Computed values

- johannsenite (CaMnSi2O6): r²SCAN+U isochoric specific heat capacity (298 K) 0.689 J/g·K
- La2MgPdO6 in P2_1/c: r2SCAN isochoric specific heat capacity (298 K) 0.392 J/g·K
- CuMg2GaS4 in I-42m: r2SCAN isochoric specific heat capacity (298 K) 0.569 J/g·K
- CuSb2Xe4F20 in I-4: r²SCAN+rVV10 isochoric specific heat capacity (298 K) 0.468 J/g·K
- MnPt3O8 in R-3m: r²SCAN+rVV10 isochoric specific heat capacity (298 K) 0.271 J/g·K
- calcium tungstate (CaWO4) in P2/c: r2SCAN isochoric specific heat capacity (298 K) 0.387 J/g·K
- strontium manganese pyrophosphate (SrMnP2O7) in P2_1/c: r²SCAN+U isochoric specific heat capacity (298 K) 0.581 J/g·K
- ZnAlCrS4 in Imma: r2SCAN isochoric specific heat capacity (298 K) 0.557 J/g·K
- barium thiocyanate (Ba(SCN)2) in C2/c: r2SCAN isochoric specific heat capacity (298 K) 0.518 J/g·K
- Sr2SiSe4 in Ama2: r²SCAN+rVV10 isochoric specific heat capacity (298 K) 0.314 J/g·K
- Ba(SCN)Cl·H2O in Pnma: r²SCAN+rVV10 isochoric specific heat capacity (298 K) 0.574 J/g·K
- TbMoO4Cl in C2/m: r2SCAN isochoric specific heat capacity (298 K) 0.388 J/g·K